{"formula": "CF3 adsorbed on a bare TiSi2 (C54) (001) slab", "case": "0.64 intact molecules per nm²", "xc": "r2SCAN+rVV10", "remark": "the thin slab distorts; the surface is metastable, as it has a lower form", "E_def,surf [eV]": 0.15, "ΔE_def of the adsorbate [eV]": 0.57, "interaction term of the adsorption energy, with adsorbate and surface in their deformed geometries [eV]": -3.44, "E_ads,nl (nonlocal dispersion part of the adsorption energy) [eV]": -0.21, "ΔE_ZPE on adsorption [eV]": 0.02, "largest harmonic wavenumber of the adsorbed species [cm-1]": 1160}
{"formula": "MeOH adsorbed on amorphous SiO2 with 4.1 OH per nm²", "case": "0.69 intact molecules per nm²", "xc": "r2SCAN+rVV10", "remark": "one small patch, and a learned potential made the glass; the surface is metastable, as it has a lower form", "E_def,surf [eV]": 0.09, "ΔE_def of the adsorbate [eV]": 0.01, "interaction term of the adsorption energy, with adsorbate and surface in their deformed geometries [eV]": -0.99, "E_ads,nl (nonlocal dispersion part of the adsorption energy) [eV]": -0.17, "ΔE_ZPE on adsorption [eV]": 0.07, "largest harmonic wavenumber of the adsorbed species [cm-1]": 3610}
{"formula": "Mo(NMe2)4 adsorbed on Si(100)-(2×1), with one Cl on each dimer atom", "case": "coverage 0.85 per nm², intact", "xc": "r2SCAN+rVV10", "remark": "the gap nearly closes, so it's sensitive to the cell and method", "E_def,surf [eV]": 0.05, "ΔE_def of the adsorbate [eV]": 0.04, "interaction term of the adsorption energy, with adsorbate and surface in their deformed geometries [eV]": -1.16, "E_ads,nl (nonlocal dispersion part of the adsorption energy) [eV]": -0.47}
{"formula": "thiophene adsorbed on fluorinated monoclinic HfO2(-111), with 18.3 F per nm²", "case": "0.76 intact molecules per nm²", "xc": "r2SCAN+rVV10", "remark": "the surface is metastable, as it has a lower form; a bond of the surface opens", "E_def,surf [eV]": 0.21, "ΔE_def of the adsorbate [eV]": 0.01, "interaction term of the adsorption energy, with adsorbate and surface in their deformed geometries [eV]": -0.85, "E_ads,nl (nonlocal dispersion part of the adsorption energy) [eV]": -0.36}
{"formula": "SiF4 adsorbed on Si0.5Ge0.5(100)-(2×1), with one H on each dimer atom", "case": "coverage 0.82 per nm², intact", "xc": "r2SCAN+rVV10", "remark": "one random arrangement of the alloy", "E_def,surf [eV]": 0.00, "ΔE_def of the adsorbate [eV]": 0.00, "interaction term of the adsorption energy, with adsorbate and surface in their deformed geometries [eV]": -0.26, "E_ads,nl (nonlocal dispersion part of the adsorption energy) [eV]": -0.17, "ΔE_ZPE on adsorption [eV]": 0.01, "largest harmonic wavenumber of the adsorbed species [cm-1]": 1021}
{"formula": "NMe3 adsorbed on bare α-MoO3(010)", "case": "0.77 intact molecules per nm²", "xc": "r2SCAN+rVV10", "remark": "the gap nearly closes, so it's sensitive to the cell and method", "E_def,surf [eV]": 0.05, "ΔE_def of the adsorbate [eV]": 0.20, "interaction term of the adsorption energy, with adsorbate and surface in their deformed geometries [eV]": -0.80, "E_ads,nl (nonlocal dispersion part of the adsorption energy) [eV]": -0.22}
{"formula": "CHF3 on an amorphous Al2O3 film surface with [OH] = 7.2 nm⁻²", "case": "0.90 intact molecules per nm²", "xc": "r2SCAN+rVV10", "remark": "one small patch, and a learned potential made the glass; the surface is metastable, as it has a lower form", "E_def,surf [eV]": 0.10, "ΔE_def of the adsorbate [eV]": 0.05, "interaction term of the adsorption energy, with adsorbate and surface in their deformed geometries [eV]": -0.67, "E_ads,nl (nonlocal dispersion part of the adsorption energy) [eV]": -0.17, "ΔE_ZPE on adsorption [eV]": 0.03, "largest harmonic wavenumber of the adsorbed species [cm-1]": 3151}
{"formula": "EtOH adsorbed on bare NiSi(010), in the setting Pnma, whose b is the shortest axis", "case": "0.89 intact molecules per nm²", "xc": "r2SCAN+rVV10", "remark": "the thin slab distorts; the surface is metastable, as it has a lower form", "E_def,surf [eV]": 0.06, "ΔE_def of the adsorbate [eV]": 0.15, "interaction term of the adsorption energy, with adsorbate and surface in their deformed geometries [eV]": -1.41, "E_ads,nl (nonlocal dispersion part of the adsorption energy) [eV]": -0.28}
{"formula": "PH3(ads) on surface-fluorinated wurtzite-structure ZnO(10-10) with 11.9 F per 100 Å²", "case": "0.75 intact molecules per nm²", "xc": "r2SCAN+rVV10", "remark": "the surface is metastable, as it has a lower form; a bond of the surface opens", "E_def,surf [eV]": 0.86, "ΔE_def of the adsorbate [eV]": 0.13, "interaction term of the adsorption energy, with adsorbate and surface in their deformed geometries [eV]": -1.82, "E_ads,nl (nonlocal dispersion part of the adsorption energy) [eV]": -0.11, "ΔE_ZPE on adsorption [eV]": 0.09, "largest harmonic wavenumber of the adsorbed species [cm-1]": 2506}
{"formula": "AlCl3 adsorbed on hydroxylated MgO(111), with 13.1 bridging OH per nm²", "case": "1.09 intact molecules per nm²", "xc": "r2SCAN+rVV10", "E_def,surf [eV]": 1.57, "ΔE_def of the adsorbate [eV]": 2.82, "interaction term of the adsorption energy, with adsorbate and surface in their deformed geometries [eV]": -7.33, "E_ads,nl (nonlocal dispersion part of the adsorption energy) [eV]": -0.40, "ΔE_ZPE on adsorption [eV]": 0.03, "largest harmonic wavenumber of the adsorbed species [cm-1]": 464}
{"formula": "Me2AlCl on bare NiAl(110)", "case": "1.08 intact molecules per nm²", "xc": "r2SCAN+rVV10", "E_def,surf [eV]": 0.10, "ΔE_def of the adsorbate [eV]": 1.16, "interaction term of the adsorption energy, with adsorbate and surface in their deformed geometries [eV]": -2.51, "E_ads,nl (nonlocal dispersion part of the adsorption energy) [eV]": -0.40}
{"formula": "BuSH adsorbed on bare Ir(111)", "case": "0.98 intact molecules per nm²", "xc": "r2SCAN+rVV10", "E_def,surf [eV]": 0.12, "ΔE_def of the adsorbate [eV]": 0.07, "interaction term of the adsorption energy, with adsorbate and surface in their deformed geometries [eV]": -2.13, "E_ads,nl (nonlocal dispersion part of the adsorption energy) [eV]": -0.62}
{"formula": "Cl2 adsorbed on amorphous Si3N4 with 4.3 NH2 and 4.3 NH per nm²", "case": "0.86 intact molecules per nm²", "xc": "r2SCAN+rVV10", "remark": "one small patch, and a learned potential made the glass; the surface is metastable, as it has a lower form", "E_def,surf [eV]": 0.25, "ΔE_def of the adsorbate [eV]": 0.51, "interaction term of the adsorption energy, with adsorbate and surface in their deformed geometries [eV]": -1.81, "E_ads,nl (nonlocal dispersion part of the adsorption energy) [eV]": -0.23, "ΔE_ZPE on adsorption [eV]": 0.03, "largest harmonic wavenumber of the adsorbed species [cm-1]": 283}
{"formula": "Ge(OEt)4 adsorbed on bare Cu(111)", "case": "0.67 intact molecules per nm²", "xc": "r2SCAN+rVV10", "remark": "at best metastable, as a reacted form is lower in r2SCAN+rVV10", "E_def,surf [eV]": 0.07, "ΔE_def of the adsorbate [eV]": 0.22, "interaction term of the adsorption energy, with adsorbate and surface in their deformed geometries [eV]": -1.74, "E_ads,nl (nonlocal dispersion part of the adsorption energy) [eV]": -0.91}
{"formula": "BCl3 adsorbed on θ-TaN(0001), with a full layer of NH in the places of the next N", "case": "coverage 1.12 per nm², intact", "xc": "r2SCAN+rVV10", "remark": "an idealized termination; a bond of the surface opens", "E_def,surf [eV]": 1.89, "ΔE_def of the adsorbate [eV]": 3.36, "interaction term of the adsorption energy, with adsorbate and surface in their deformed geometries [eV]": -6.19, "E_ads,nl (nonlocal dispersion part of the adsorption energy) [eV]": -0.48, "ΔE_ZPE on adsorption [eV]": 0.02, "largest harmonic wavenumber of the adsorbed species [cm-1]": 966}
{"formula": "W(CO)6/TiN(100) adsorption system with a bare substrate", "case": "0.86 intact molecules per nm²", "xc": "r2SCAN+rVV10", "E_def,surf [eV]": 0.92, "ΔE_def of the adsorbate [eV]": 2.01, "interaction term of the adsorption energy, with adsorbate and surface in their deformed geometries [eV]": -4.63, "E_ads,nl (nonlocal dispersion part of the adsorption energy) [eV]": -0.74}